First-principles data

Crystal, Space group, Functional, Result
NaCl-type ScAs, -, LDA, N(E) within ~0.4 eV of EF 0.153 states/eV per atom; G_Hill 60.59 GPa; aggregate Young's modulus Y (VRH) 151.2 GPa; elastic constant C11 230.9 GPa; elastic constant C12 34.30 GPa; elastic constant C44 43.36 GPa
Y3AgIr2, P-3m1, revTPSS, N(E) within ~0.4 eV of EF 0.462 states/eV per atom